Simulation summary

DFT (PBEsol) run on α-cristobalite SiO2(101) with 4.9 single silanols per nm², band of the Hf-O stretch of OH bonded to Hf (mixed with the motion of the slab's own bonds; Hf-O stretch of O bonded to Hf and Si; 2 modes per cell) at the reacting site after the step O-HfI3* + H2O → O-HfI2(OH)* + HI (earlier: HfI4 binds at O-H and loses I as HI), 1.6 nm² cell (remark: not checked against measurements; the product may have lower forms; less sure, as it couples to atoms that were held) finished: infrared intensity (per cell, field normal to the surface) = 5.0 km/mol
DFT (PBEsol) run on Si(100)-p(2×2) (clean, buckled dimers), band of the rock of CH3 bonded to Si (mixed with the antisymmetric Si-C stretch of CH3 bonded to Si; the 2nd highest in wavenumber of 3 such; 2 modes per cell) at the reacting site after the step SiMe3(NMe2) → SiMe3* + NMe2*, 1.2 nm² cell (remark: not checked against measurements; the product may have lower forms) finished: infrared intensity (per cell, field normal to the surface) = 1.5 km/mol